Calculations on the cesium barium arsenide CsBaAs3 in C2/m, no. 12 with r2SCAN+rVV10 yield an electron effective mass along b of 0.31 mₑ, an electron effective mass at 12° from the normal to the ab plane of 2.6 mₑ and an electron effective mass along a direction 12° from [100] of 3.6 mₑ.